First-principles data

MACE-MPA-0 (machine-learned potential) predicts that Ba2Pt6AlP [R-3m] has a bulk modulus of 102 GPa. PET-OMat-S (machine-learned potential) gives Sr4MnRe3Si4 [I-42m] (remark: not the ground state) a bulk modulus of 38 GPa. WC gives SrPb3O4 [Pm-3m] a bulk modulus of 96 GPa. PET-MAD-S 1.6 (machine-learned potential) predicts that BaTiPt [P4/nmm] has a bulk modulus of 40 GPa. rev-vdW-DF2 predicts that Ca2SCl2 [R-3m] has a bulk modulus of 25 GPa. PET-OMat-S (machine-learned potential) gives HfZrNi2Au [Cmmm] a bulk modulus of 156 GPa. HSE06 gives MgGeSbAs [I212121] a bulk modulus of 51 GPa. SG4 predicts that Rb2TeSe2 [Cmc21] has a bulk modulus of 17 GPa. PBEsol predicts that LuTeH [P-6m2] has a bulk modulus of 80 GPa. r2SCAN predicts that Ti2CrMnO8 [Cm] has a bulk modulus of 194 GPa. PBEsol gives LaYPS [R3m] a bulk modulus of 89 GPa. PBEsol gives Sc4RuCo [I422] a bulk modulus of 98 GPa. r2SCAN gives MgCu2SiSTe3 [Cm] a bulk modulus of 58 GPa. PET-OMAD-S (machine-learned potential) gives ScCuAgAl3 [P63/mmc] a bulk modulus of 100 GPa. MEAM (force field) gives Co2Ni3 [R-3m] a bulk modulus of 215 GPa. PBEsol predicts that HgZn2S3 [Fdd2] has a bulk modulus of 72 GPa.